First-principles data

Q: What does DFT-r2SCAN give for RbBiTe2 [R-3m]?
A: The heat of formation is -0.73 eV atom⁻¹.

Task: estimate the DFT-r2SCAN result for B1 hafnium carbide.
Answer: fully quasi-harmonic mean linear thermal expansivity at T = 300 K computed with r2SCAN 5.7 ×10⁻⁶ K⁻¹ and degree of cancellation of the positive thermal expansivity contribution by negative-γ phonon modes at T = 300 K (r2SCAN meta-GGA) 0.00 %
Experiment gives it a linear thermal expansion coefficient of 6.6 10⁻⁶/K (fcc).

Q: What does DFT-r2SCAN give for CaYIn [P63/mmc]?
A: The net magnetization is 0.00 μB per atom.

Q: What does r²SCAN+rVV10 give for a neutral Se vacancy in Sc4Bi3Se [Cmmm] (Se-rich)?
A: The defect formation energy is 4.78 eV.